We ran r2SCAN on a-InGaZnO₄ containing one V_O (cooling rate = 3 K/ps) (averaged over the O sites of 2 In + 2 Ga type) (remark: a learned potential made the glass; not checked against measurements) and found that its E − ⟨E⟩ over O sites at q = +2 is -0.13 eV.
We ran HSE06 on a Si dangling bond (backed by two O and one Ge) with added H near the interface of SiO2 on Ge(001) (1.1 Å into the amorphous SiO2 from interface 2) (remark: one site in one model; shallow levels aren't counted; a lower structure may be missing) and found that its equilibrium charge state for any Fermi level position in the Ge gap is 0.00 e.
We ran transition-state theory on RPBE//r2SCAN+rVV10 on the etch step (*O)3Si(CH3) + HF(g) + H2O(g) → (*O)2SiF(CH3) + *OH + H2O(g) (HF breaking the Si-O back bond, with H2O as the proton's relay) on hydroxylated (101) face of α-cristobalite (SiO₂) bearing 4.9 Q³ silanols per nm² (1.63 nm² slab model) (remark: r2SCAN+rVV10 missed its lab check on barriers; the products lie above the transition state) and found that its log10 of the forward rate constant (s⁻¹) at 25 °C, starting from the adsorbed reactant is -21.3, its log10 of the forward rate constant (s⁻¹) at 250 °C, starting from the adsorbed reactant is -6.8 and its log10 of the forward rate constant (s⁻¹) at 600 °C, starting from the adsorbed reactant is 1.0.
When an ordered monolayer of the carboxylic acid C13H23F3O2 (R-COOH → RCOO* + H*, R = 12,12,12-trifluorododecyl, H* on a surface anion) on clean monoclinic HfO₂(1̄11) (4.58 molecules/nm², 2 per cell) is calculated with rev-vdW-DF2 (remark: this kind of calculation missed its lab check), the monolayer thickness (top atom of the uncoated surface to top atom of the molecules, excluding H) is 14.7 Å.
When Pt cluster with 3 atoms on Cu(111) (unreacted with the surface) is calculated with r2SCAN+rVV10 (remark: this method missed its lab check), the energy of the heaped or upright form less the flat-lying form is 1.93 eV.
When a Zn atom (bonded to 5 O; to 4 O without the defect; 3.24 Å from the defect) at an O vacancy (charge 0; the missing O was bonded to 4 In; nearest metals In at 1.7 Å, In at 1.9 Å, In at 2.1 Å, In at 2.6 Å and Zn at 3.2 Å) in a-In–Ga–Zn–O with cation ratio In:Ga:Zn = 5:1:3 is calculated with LAK on r2SCAN geometries (remark: such values missed their lab check; a learned potential made the glass; it may ionize in a larger cell), the ⁶⁷Zn C_Q is 8.8 MHz.
We ran transition-state theory on r2SCAN+rVV10 on the reaction C6H6N* + H2O → aniline + OH* at a full inhibitor layer of aniline (bound by aniline + OH* → C6H6N* + H2O; 2.7 per nm²) on amorphous TiO₂ with 4.1 OH/nm² (1.46 nm² supercell, gas pressure 10 Pa) (remark: this method missed its lab check on layers' densities and losses; a lower path may exist; one patch of a glass that a learned potential made) and found that its log10(r_net / s⁻¹) per site at 150 °C, competing reactions neglected is 3.5, its log10(r_net / s⁻¹) per site at 250 °C, competing reactions neglected is 3.0, its log10(r_net / s⁻¹) per site at 350 °C, competing reactions neglected is 2.7 and its log10(r_net / s⁻¹) per site at 450 °C, competing reactions neglected is 2.5.
We ran r2SCAN+rVV10 on single gold adatom on suspended monolayer GaSe without defects (remark: not checked against measurements; may not be converged; a trap on the path costs more to leave) and found that its penetration barrier through the sheet from the landing site is 0.86 eV.
When the ligand transfer F* + AlCl(CH3)2 → Cl* + AlF(CH3)2, which hands Cl to a top Al atom (originally bonded to 3 O and 3 F) on F-terminated α-Al₂O₃(0001) (15.3 F/nm²) (A = 1.37 nm² per surface cell) is calculated with ωB97M-V//r2SCAN+rVV10 (remark: not checked against measurements; a surface atom is also pulled from its site), the reaction energy with products still adsorbed, relative to the separated reactants is 0.62 eV.
We ran RPBE//r2SCAN+rVV10 on the reaction In(CH3)3(g) → In(CH3)2* + CH3* (dissociative adsorption; the two halves go to the two atoms of one dimer) at whichever two nearby dimer atoms give the lowest path (bare Si and bare Si) on pristine Si(001)(2×1) (lateral cell size 2.36 nm²) (remark: not checked against measurements) and found that its reactant Ead (negative for exothermic adsorption) is 0.31 eV, its reaction energy ΔE (separated reactants → product) is -2.25 eV and its reaction energy (from the separated reactants to the product, at the best site found) is -2.17 eV.
When H₂O on pristine cubic (bixbyite) In₂O₃(111) (not dissociated, surface concentration 0.56E14 cm-2) is calculated with r2SCAN+rVV10, the min. d(O–In), adsorbate O to surface In is 2.35 Å, the r_min(H···O), hydrogen bond O–H···O with adsorbate as H donor is 1.69 Å and the largest change in oxygen-hydrogen bond length on adsorption is 0.048 Å.
We ran r2SCAN on PBEsol geometries on a random distribution of interstitial nitrogen in NiAl [Pm3̄m] (2.8 defects per 100 lattice sites) and found that its approximate relative contribution of nickel to the PDOS at EF is 90 %, its approximate relative contribution of aluminum to the PDOS at EF is 8 % and its approximate relative contribution of nitrogen to the PDOS at EF is 1 %.
When Ta(CH₃O)₃(NH₂)* dissociation into Ta(CH₃O)₃* + NH₂* on the nitrogen-terminated (101̄1) surface of ε-TaN is calculated with rev-vdW-DF2 (remark: this method puts whole depositions too far uphill), the energy change of the surface reaction, each species adsorbed on its own is -0.26 eV.
We ran CCSD(T)//ωB97X-D3(BJ) on the appearance of Br⁺ from gaseous MoBr₃ under electron impact (co-products: MoBr₂ + 2 e⁻) (remark: not checked against measurements) and found that its thermochemical threshold at 0 K is 14.96 eV.
We ran PBEsol on HSE06 geometries on the (B_Al–V_Al) defect complex in AlN (defect charge 0, electron spin 3/2, point symmetry ~C1) and found that its total net spin on aluminum atoms is 0.07 electrons, its total net spin on boron atoms is -0.01 electrons and its total net spin on nitrogen atoms is 2.94 electrons.
When a Zn atom (neighbours O at 1.98, 2.00 and 2.02 Å; H at 1.59 Å; nearest metal In at 2.87 Å; 1.59 Å from the defect) at an O vacancy holding one H (charge +1; as H on metal; the missing O was bonded to 1 In and 2 Zn; nearest metals Zn at 2.0 Å, Zn at 2.2 Å, In at 2.5 Å, Zn at 3.0 Å and In at 3.1 Å) in amorphous In-Ga-Zn oxide (In:Ga:Zn = 2:1:3) is calculated with r2SCAN (remark: such values missed their lab check; a learned potential made the glass), the ⁶⁷Zn C_Q is -21.4 MHz and the asymmetry parameter η of the electric field gradient tensor is 0.37.